Compound, Case, Method, Remark, Barrier for the same area of wall without the defect [eV]
Al in place of Zr paired with a vacancy of O at the 180° domain wall on (010) in polar orthorhombic (Pca21) ZrO2, "with the tetragonal pattern kept and the polar layers in register, charge +1, defect at (0, 0, 0) and (0.25, -0.25, -0.25) of the non-polar parent's cell, 3-fold O site, one defect per 54 Å² of wall, wall moving with oxygen staying in its cation tetrahedron", PBEsol on r2SCAN+rVV10 geometries, not checked against measurements, 0.098
Y(Hf) substitutional point defect at the 180° domain wall with (010) wall plane in FE orthorhombic Pca2_1 Hf0.5Zr0.5O2, "with the tetragonal pattern kept and the polar layers in register, cations ordered in planes that alternate along c, at -1% biaxial strain across the polar axis, charge -1, defect at (0, 0, 0) of the non-polar parent's cell, one defect per 53 Å² of wall, wall moving with oxygen staying in its cation tetrahedron", LDA on r2SCAN+rVV10 geometries, "not checked against measurements; may be far too low, as this method favours a form midway through the step", 0.025
Mg(Hf) substitutional point defect at the 180° domain wall with (010) wall plane in FE orthorhombic Pca2_1 HfO2, "with the tetragonal pattern kept and the polar layers in register, charge -2, defect at (0, 0, 0) of the non-polar parent's cell, one defect per 53 Å² of wall, wall moving with oxygen staying in its cation tetrahedron", HSE06 on r2SCAN+rVV10 geometries, not checked against measurements, 0.254
Sn_Zn substitutional defect at the 180° DW on (21-30) in wz-ZnO, "an IDB* with a kink every 2½ cells, whose step moves those kinks, charge +2, one defect per 89 Å² of wall", HSE06 on r2SCAN+rVV10 geometries, not checked against measurements, 0.486
La in place of Zr paired with a vacancy of O at the 180° domain wall on (100) in polar orthorhombic (Pca21) ZrO2, "with the tetragonal pattern reversed and the polar layers in register, charge +1, defect at (0, 0, 0) and (-0.25, -0.25, 0.25) of the non-polar parent's cell, 3-fold O site, one defect per 51 Å² of wall, wall moving with oxygen crossing the cation plane", PBEsol on r2SCAN+rVV10 geometries, not checked against measurements, 0.086
vacant Al site at the (21-30)-oriented 180° domain wall in w-AlN, "an IDB* with a kink every 2½ cells, whose step moves those kinks, charge -3, one defect per 123 Å² of wall", LDA on r2SCAN+rVV10 geometries, not checked against measurements, 1.448